First-principles data

CaO₂ (calcium peroxide) in Pna2₁ ((001) plane strained biaxially by -2%) was studied in r2SCAN+D3(BJ)-ATM, where its volume equals 12 Å³/atom. Cs3Ag3P2 in R-3m was studied in PBEsol, where its lowest optical phonon at the zone centre (negative if imaginary) equals 43.36 cm⁻¹, its mean electronic relative permittivity equals 7.242 and its long-wavelength refractive index (mean over directions) equals 2.691.